* amorphous In-Ga-Zn oxide (In:Ga:Zn = 1:3:6), O atom (neighbours Ga at 1.84 Å (which has 4 O), Zn at 2.04 Å (4 O), Zn at 2.06 Å (4 O), In at 2.20 Å (6 O); 3.68 Å from the defect) at an O vacancy (charge +2; the missing O was bonded to 2 In, 1 Ga and 1 Zn; nearest metals In at 2.0 Å, Zn at 2.2 Å, Ga at 2.3 Å, In at 2.7 Å and Zn at 3.3 Å): LAK on r2SCAN geometries (remark: such values missed their lab check; a learned potential made the glass; includes a lasting rearrangement of the glass) electric quadrupole coupling constant C_Q of the O-17 nucleus -3.10 MHz, asymmetry parameter η of the electric field gradient tensor 0.59
* amorphous In-Ga oxide (In:Ga = 1:2), O atom (bonded to 2 In and 2 Ga; 3.73 Å from the defect) at an O vacancy (charge 0; the missing O was bonded to 4 In; nearest metals In at 1.9 Å, In at 2.1 Å, In at 2.2 Å, Ga at 3.3 Å and In at 3.6 Å): r2SCAN (remark: such values missed their lab check; a learned potential made the glass) electric quadrupole coupling constant C_Q of the O-17 nucleus 3.21 MHz, asymmetry parameter η of the electric field gradient tensor 0.28